Calculated properties

Formula  Space group  System  Method  Remark  Result
GeSe in non-crystalline form  -  one H2 molecule, at one cell's bottleneck, in a ring of 11 Ge and 5 Se atoms, centred 2.08 Å from the nearest atom of the undisturbed glass, closest contact H to Se 2.41 Å  r2SCAN+rVV10  a learned potential made the glass  diffusion jump length λ 4.6 Å; maximum displacement of any glass atom between the initial and final states of the hop 0.5 Å; hopping barrier for that one jump from its shallower minimum, using coarser settings 0.44 eV; diffusion barrier of that individual hop from its more stable site, with coarser settings 0.75 eV
beryllium selenide  F-43m, #216  tensile axis ∥ [100], all other σ_ij = 0  r2SCAN  -  lateral strain in the [010] direction at 15% elongation -2.9 %; lateral strain in the [010] direction at 17.5% elongation -3.2 %; lateral strain in the [010] direction at 20% elongation -3.4 %; lateral strain in the [010] direction at 22.5% elongation -3.6 %; lateral strain in the [010] direction at 25% elongation -3.7 %; lateral strain in the [010] direction at 27.5% elongation -3.8 %
the reaction RuOF4* → RuOF3* + F* on Ru(0001) precovered with 13.8 Al per nm²  -  1.02 nm² cell  rev-vdW-DF2  this method missed its lab check on clean surfaces' barriers; an adsorbed state may be short-lived; it may split as it lands; further bonds break past the saddle  activation barrier relative to the adsorbed reactant 0.21 eV
amorphous multicomponent oxide with In, Ga and Zn cations in a mole ratio of 1:3:6  -  Ga atom (bonded to 5 O; 2.37 Å from the defect) at interstitial H (charge +1; as a hydroxyl; nearest metals Ga at 2.4 Å, Ga at 2.5 Å, Zn at 2.6 Å, Zn at 2.7 Å and Ga at 2.9 Å)  HSE06 on r2SCAN geometries  such values missed their lab check; a learned potential made the glass  ⁷¹Ga QCC (C_Q) -15.8 MHz
gaseous MoO2H  -  name: hydridodioxomolybdenum  binary-encounter-Bethe (BEB) theory on G0W0 levels//ωB97X-D3(BJ)  not checked against measurements  maximum total electron-impact ionization cross section 8.34 Å²; peak position of the electron-impact ionization cross section 86 eV
a Si vacancy near the interface of HfO2 on Si(001)  -  3.0 Å into the Si from interface 2, the lower (001) face of Si against HfO2, at a site bonded to 4 Si, Fermi level at the VBM of Si, against Si  HSE06  one site in one model; a nearby site is lower; a lower state of another sort isn't counted; not converged with the cell's size; not checked against measurements  ΔH_f (q = +1) 3.43 eV
amorphous In-Ga-Zn oxide (In:Ga:Zn = 3:2:1)  -  Ga atom (bonded to 5 O; 3.20 Å from the defect) at an O vacancy holding one H (charge +1; as H on metal; the missing O was bonded to 1 In, 1 Ga and 2 Zn; nearest metals Ga at 1.9 Å, Zn at 2.3 Å, In at 2.5 Å, Zn at 2.6 Å and Ga at 3.2 Å)  r2SCAN  such values missed their lab check; a learned potential made the glass; includes a lasting rearrangement of the glass  ⁷¹Ga QCC (C_Q) 17.2 MHz; quadrupolar asymmetry parameter η_Q 0.64
the aqueous equilibrium [Zn(C10H12N2O8)]²⁻ + H2O ⇌ [Zn(C10H12N2O8)(OH)]³⁻ + H⁺  -  ligand, in any protonation state: ethylenediaminetetraacetate  r2SCAN-D4/SMD//B3LYP-D4 with 12 explicit outer waters  the same calculation in ωB97M-V/SMD missed its lab check; the method's mean absolute error on like measurements is 2.6 log units  pK_a at 25 °C 11.2
β-silicon carbide  -  substitutional molybdenum impurity at the silicon site, N↑ − N↓ equivalent to 0 μB at q = +2 and 1 μB at q = +1  DD-r2SCAN  -  trap level E_t − E_v (2+/+) 0.72 eV; trap depth E_c − E_t (2+/+) 1.88 eV
Si(100)-(2×1), with one H on each dimer atom  -  reaction Si-H* + AlH3(NMe3) → Si-AlH2(NMe3)* + H2 (ligand exchange on a hydrogen-ended surface), 1.18 nm² cell  HSE06-D3(BJ)//r2SCAN+rVV10  its k-points omit Γ, so the gap may be too wide  computed electronic gap of the thin slab model with its surface states prior to the reaction step 2.12 eV; ε_HOMO of the starting slab relative to the vacuum level -5.50 eV; vacuum-aligned lowest empty level of the slab before the surface reaction -3.38 eV; computed thin-slab band gap including surface states at the transition state 2.12 eV; computed HOMO–LUMO gap of the thin slab after reaction (including surface states, any gaseous by-product removed) 2.12 eV; position of the slab's highest filled level on the vacuum scale following the reaction and release of any volatile product -4.53 eV
2H-WSe2  P63/mmc  interstitial H, net spin 0 μB at charge +1 and 1 μB at charge 0  DD-r2SCAN  -  mass-weighted lattice relaxation ΔQ between the +1 and 0 charge states 3.58 amu^½ Å; maximum ionic displacement between the +1 and 0 charge states 0.18 Å
amorphous In-Ga-Zn oxide (In:Ga:Zn = 2:1:3)  -  O atom (neighbours Zn at 2.00 Å (which has 4 O), Zn at 2.02 Å (4 O), Zn at 2.07 Å (4 O), In at 2.12 Å (4 O); 2.32 Å from the defect) at an O vacancy (charge +2; the missing O was bonded to 2 In and 1 Zn; nearest metals Zn at 2.1 Å, In at 2.4 Å, In at 2.8 Å, Zn at 3.1 Å and Zn at 3.1 Å), 1 eV broadening, energy scale calibrated to ZnO's measured peak  r2SCAN with a full core hole  such values missed their lab check; a learned potential made the glass; includes a lasting rearrangement of the glass  leading-edge position of the O K-edge XAS at σ_abs = 0.25 Mb 531.93 eV; O K-edge XAS intensity-weighted average energy (IWAE, 528–548 eV) 538.09 eV; position of the 1st of 2 absorption peaks at the O K edge 535.1 eV; absorption peak position E_peak at the O K edge (peak 2 of 2) 537.3 eV
Ru(GeCl3)2(CO)4 in solid form  -  molecular crystal, sp. gr. P21/c, Z(primitive) = 2  rev-vdW-DF2  -  average ruthenium–carbon bond length 1.965 Å; average ruthenium–germanium bond length 2.514 Å; shortest intermolecular chlorine–carbon contact distance 3.46 Å; nearest Cl–Cl distance between neighbouring molecules 3.54 Å; nearest O–O distance between neighbouring molecules 2.95 Å
Ti(C6H6)2 adsorbate on the Si termination of TiSi2(111) (C54 structure) with an existing hydrogen adlayer of 13.2 atoms nm⁻²  -  in-plane cell area 1.82 nm²  r2SCAN+rVV10//rev-vdW-DF2  the same calculation in rev-vdW-DF2 missed its lab check on clean surfaces; the surface itself rearranges; the layer rearranges into a lower form than its reference; the layer has a lower arrangement that the search missed; the search may have missed a lower arrangement of the layer; may include a further rebuilding of the surface; it binds differently on the clean surface  adsorption energy relative to that on the clean surface (positive = destabilized) 0.37 eV
amorphous In-Ga oxide (In:Ga = 1:5)  -  O atom (bonded to 1 In and 2 Ga at 1.86 to 2.08 Å), defect-free, quenched sample 4  r2SCAN  such values missed their lab check; a learned potential made the glass  ¹⁷O quadrupole coupling constant (C_Q) 5.21 MHz; quadrupolar asymmetry parameter η_Q 0.61
cleavage of the Si-H bond of SiH2(GeH3)-H (a cluster model of SiGe) by OH⁻ with N(CH3)4⁺ in aqueous solution  -  microsolvated by 3 additional H2O, c(preassociated etchant) = 1 mol/L, competing associative path, not the lowest path found  ωB97M-V/SMD//B3LYP-D4  this method missed its lab check  effective activation Gibbs energy at 25 °C (maximum rise above the lowest preceding minimum, reactants included) 71.3 kJ/mol
amorphous gallium-zinc oxide (1:5 Ga:Zn)  -  O atom (bonded to 1 Ga and 3 Zn; 2.71 Å from the defect) at interstitial H (charge -1; as H on metal; nearest metals Zn at 1.7 Å, Zn at 1.8 Å, Zn at 2.9 Å, Zn at 3.0 Å and Ga at 3.1 Å)  HSE06 on r2SCAN geometries  such values missed their lab check; a learned potential made the glass; usually not the lowest form at this charge  ¹⁷O quadrupole coupling constant (C_Q) 3.43 MHz
beta-silicon nitride  -  substitutional cadmium impurity at the silicon site, charge 0, spin 1, about Cs symmetry, nucleus: N with 3 Si at 1.72 to 1.73 Å, 4.8 Å from the atom with the most spin, mean of 2 alike  HSE06  -  N_p↑ − N_p↓ in the atom's PAW sphere 0.041 electrons
clean (0001) surface of cobalt  -  W atom (in Cl3OW; bonded to O and 3 Cl, and to 3 Co of the surface) of reacted WOCl4 (split into Cl3OW (on Co) and Cl (on Co)), coverage 1.19 × 10¹⁴ cm⁻²  r2SCAN ΔSCF on r2SCAN+rVV10 geometries  not checked against measurements; other products may be lower; less sure for a transition metal in a compound  E_B(W 4f7/2) + φ(adsorbate-free surface) − E_B(W 4f7/2 of gaseous WOCl4, site bonded to O and 4 Cl) -5.32 eV; initial-state part of the W 4f7/2 shift (relative to W bonded to O and 4 Cl in gaseous WOCl4, after adding the adsorbate-free surface's work function) -2.01 eV; final-state (screening) part of the W 4f7/2 shift (relative to W bonded to O and 4 Cl in gaseous WOCl4, after adding the adsorbate-free surface's work function) -3.31 eV
alpha-alumina  R-3c, #167  substitutional nickel impurity at the aluminum site, q = -1, S = 1, approximate C3 symmetry  DD-PBE0 on HSE06 geometries  -  total spin population on the Al atoms 0.00 electrons; total spin population on the Ni atoms 1.75 electrons; total spin population on the O atoms 0.25 electrons
Nb2O5 in non-crystalline form  -  one Kr atom, at one cell's bottleneck, in a ring of 6 Nb and 6 O atoms, centred 2.06 Å from the nearest atom of the undisturbed glass, closest contact Kr to O 2.77 Å  r2SCAN+rVV10  not checked against measurements; a learned potential made the glass; bonds of the glass change  energy barrier for permeation from the gas phase to the highest saddle point on the most favourable path through the glass 1.33 eV; migration barrier from the lowest-energy site to the highest saddle point on the most favorable path through the glass 1.64 eV; ZPVE contribution to the permeation energy barrier 0.02 eV
gas-phase dissociative ionization e⁻ + La(NMe2)3 → La(NMe2)2⁺ + NMe2 + 2 e⁻  -  -  B2GP-PLYP-D3(BJ)//ωB97X-D3(BJ)  not checked against measurements  thermodynamic threshold (T = 0 K) 8.04 eV
platinum dialuminide  Fm-3m, #225  vacancy-assisted chromium migration, occupying the Al lattice site, associated with a missing Al atom  RPBE on r2SCAN geometries  the same calculation in r2SCAN missed its lab check  diffusion activation energy at constant vacancy concentration 0.89 eV
germanium  Fd-3m, #227  S dopant on the Ge lattice site at the Shockley partial with 90° between its line and Burgers vector, Burgers vector 1/6⟨112⟩, line along ⟨110⟩, glide plane (111), core structure: glide set, with the double-period reconstruction, one defect per 16.1 Å of line  HSE06 on r2SCAN geometries  the same calculation in r2SCAN missed its lab check in Si; an electronic state is unsure  binding energy to the dislocation (positive = attractive) at a Fermi level 0.04 eV above the VBM 0.86 eV; binding energy to the dislocation (positive = attractive) at a Fermi level 0.61 eV above the VBM 1.62 eV